DFT results

According to r2SCAN+rVV10, marcasite-type FeSe2 in Pnnm has a position of the strongest Raman peak of 197 cm-1, a Raman scattering efficiency of the strongest peak above 50 cm⁻¹ of 38479.4 10⁻⁹ per cm and steradian, a Raman efficiency summed over all non-longitudinal modes above 50 cm⁻¹ of 45916.8 10⁻⁹ per cm and steradian, an integrated intensity of the strongest Raman peak relative to the total above 50 cm⁻¹ (LO modes excluded) of 84 % and a highest Γ-point phonon frequency without LO–TO splitting of 324 cm-1.

At the r2SCAN+rVV10 level, ZnGa2GeN4 in Pmn21 shows a position of the strongest Raman peak of 566 cm-1, a Raman scattering efficiency of the strongest peak above 50 cm⁻¹ of 78.8 10⁻⁹ per cm and steradian, a Raman efficiency summed over all non-longitudinal modes above 50 cm⁻¹ of 261.8 10⁻⁹ per cm and steradian, an integrated intensity of the strongest Raman peak relative to the total above 50 cm⁻¹ (LO modes excluded) of 30 % and a highest Γ-point phonon frequency without LO–TO splitting of 758 cm-1.

At the r2SCAN+rVV10 level, AlAgCs2F6 in R-3m, rhombohedral (remark: with a line 81% as strong at 77 cm⁻¹) shows a position of the strongest Raman peak of 506 cm-1.

At the r2SCAN meta-GGA level, CuK3Si4 in Ama2, orthorhombic shows a position of the strongest Raman peak of 495 cm-1, a Raman scattering efficiency of the strongest peak above 50 cm⁻¹ of 2591.3 10⁻⁹ per cm and steradian, a Raman efficiency summed over all non-longitudinal modes above 50 cm⁻¹ of 7831.8 10⁻⁹ per cm and steradian, an integrated intensity of the strongest Raman peak relative to the total above 50 cm⁻¹ (LO modes excluded) of 33 % and a highest Γ-point phonon frequency without LO–TO splitting of 495 cm-1.

At the r2SCAN+rVV10 level, Pb2InCl5 in I4/mcm shows a position of the strongest Raman peak of 209 cm-1, a Raman scattering efficiency of the strongest peak above 50 cm⁻¹ of 632.2 10⁻⁹ per cm and steradian, a Raman efficiency summed over all non-longitudinal modes above 50 cm⁻¹ of 1669.7 10⁻⁹ per cm and steradian, an integrated intensity of the strongest Raman peak relative to the total above 50 cm⁻¹ (LO modes excluded) of 38 % and a highest Γ-point phonon frequency without LO–TO splitting of 218 cm-1.

At the r2SCAN+rVV10 level, AuHgAgS2 in C2/c, monoclinic shows a position of the strongest Raman peak of 270 cm-1, a Raman scattering efficiency of the strongest peak above 50 cm⁻¹ of 7225.2 10⁻⁹ per cm and steradian, a Raman efficiency summed over all non-longitudinal modes above 50 cm⁻¹ of 13488.3 10⁻⁹ per cm and steradian, an integrated intensity of the strongest Raman peak relative to the total above 50 cm⁻¹ (LO modes excluded) of 54 % and a highest Γ-point phonon frequency without LO–TO splitting of 366 cm-1.

According to r2SCAN+rVV10, PdCs2Se2 in Immm, orthorhombic (remark: with a line 88% as strong at 193 cm⁻¹) has a position of the strongest Raman peak of 164 cm-1.

At the r2SCAN meta-GGA level, GaBa2LiO4 in Cmc2_1, orthorhombic shows a position of the strongest Raman peak of 672 cm-1, a Raman scattering efficiency of the strongest peak above 50 cm⁻¹ of 33.4 10⁻⁹ per cm and steradian, a Raman efficiency summed over all non-longitudinal modes above 50 cm⁻¹ of 290.6 10⁻⁹ per cm and steradian, an integrated intensity of the strongest Raman peak relative to the total above 50 cm⁻¹ (LO modes excluded) of 12 % and a highest Γ-point phonon frequency without LO–TO splitting of 698 cm-1.